{"formula": "PbTl3Rb3O8", "sg": "R-3m", "xc": "r²SCAN", "formation energy per atom [eV atom⁻¹]": -1.1}
{"formula": "Bi6ZrO16P2", "sg": "C2", "xc": "r²SCAN", "formation energy per atom [eV atom⁻¹]": -2.0}
{"formula": "Mn2La3Ge7", "sg": "Cmmm", "xc": "r²SCAN", "formation energy per atom [eV atom⁻¹]": -0.6}
{"formula": "Co2CdCsBr8", "sg": "R-3", "xc": "r²SCAN+U+rVV10", "formation energy per atom [eV atom⁻¹]": -0.9}
{"formula": "PtCuSbO6", "sg": "P-31c", "xc": "r²SCAN", "formation energy per atom [eV atom⁻¹]": -0.9}
{"formula": "TlLiGeF6", "sg": "P312", "xc": "r²SCAN", "formation energy per atom [eV atom⁻¹]": -2.7}
{"formula": "Mo2V", "sg": "Cmcm", "xc": "r²SCAN", "formation energy per atom [eV atom⁻¹]": -0.1}
{"formula": "Ni3LaSi", "sg": "P4mm", "xc": "r²SCAN", "formation energy per atom [eV atom⁻¹]": -0.5}
{"formula": "Pt2Mg", "sg": "I4_1/amd", "xc": "r²SCAN", "formation energy per atom [eV atom⁻¹]": -0.7}
{"formula": "K2CeErSe4", "sg": "P2/m", "xc": "r²SCAN+rVV10", "formation energy per atom [eV atom⁻¹]": -2.0}
{"formula": "CoK2CsO2", "sg": "I4/mmm", "xc": "r²SCAN", "formation energy per atom [eV atom⁻¹]": -1.2}
{"formula": "Zn5Ir2Ba", "sg": "Immm", "xc": "r²SCAN", "formation energy per atom [eV atom⁻¹]": -0.3}
{"formula": "CsAuSnS3", "sg": "C2/m", "xc": "r²SCAN+rVV10", "formation energy per atom [eV atom⁻¹]": -0.7}
{"formula": "FeNi", "sg": "C2/m", "xc": "r²SCAN", "formation energy per atom [eV atom⁻¹]": 0.0}
{"formula": "Mo2GaCsO8", "sg": "P-3m1", "xc": "r²SCAN", "formation energy per atom [eV atom⁻¹]": -2.2}
{"formula": "CrCuRbTe2S", "sg": "P2_1/m", "xc": "r²SCAN+rVV10", "formation energy per atom [eV atom⁻¹]": -0.7}